magnesiochromite (magnesium chromite)
functional: DFT (PBEsol)
remark: not the ground state
density: 4.420 g/cm³
mean distance to the nearest neighbour: 1.979 Å
lattice constant a: 8.330 Å
mean distance from the Mg site to its 4 nearest neighbours: 1.976 Å
measured: density 4.39 g/cm³ (magnesiochromite (spinel)), a = 8.29 Å (spinel)